formula	symmetry	theory	result
HfRhAl2	Cmcm	r2SCAN meta-GGA	Rh–Al nearest-neighbor distance 2.49 Å; Hf–Rh nearest-neighbor distance 2.69 Å
Y2MnAuC	P4/mmm	r2SCAN meta-GGA	Mn–C nearest-neighbor distance 1.96 Å; Y–C nearest-neighbor distance 2.47 Å; Y–Au nearest-neighbor distance 3.15 Å
AlTi2O5	Cmcm	r²SCAN+U	Al–O nearest-neighbor distance 1.83 Å; Ti–O nearest-neighbor distance 1.89 Å
Y3Bi2Te	P-3m1	r²SCAN+rVV10	Y–Bi nearest-neighbor distance 3.10 Å; Y–Te nearest-neighbor distance 3.14 Å